formula; space group; system; functional; result
Ag2CdSiSe2S2; C2; -; r2SCAN; "ionisation energy of a hydrogen-like donor 27.4 meV; donor Bohr radius 27.3 Å; static relative permittivity ε_r screening a point charge 9.6"
La4YON4; C2/m; -; r2SCAN+rVV10; bulk modulus B 139 GPa
orthorhombic VO2F; P212121; -; HSE06; calculated lowest direct bandgap 3.17 eV
Ta2C; P63/mmc; (21-30) surface; r2SCAN; surface energy σ 2.91 J/m²
AgZn2AlO4; Pmn21; -; HSE06; "calculated lowest direct bandgap 2.55 eV; calculated band-gap energy (incl. SOC) 2.31 eV"
orthorhombic Be2MgH6; Ibam; -; r2SCAN; "self-trapped hole level depth 3.40 eV; stabilisation energy of the self-trapped hole relative to the delocalised hole 1.20 eV"
orthorhombic OsSbAs; Pmn21; -; the study of doping limits (r2SCAN+rVV10, against HSE06's band edges); "p-type doping limit relative to the valence band maximum -0.37 eV; n-type doping limit below the conduction band minimum -0.25 eV"
orthorhombic Cu5La6Sb8; P2221; -; r2SCAN; net spin moment 0.00 μ_B/atom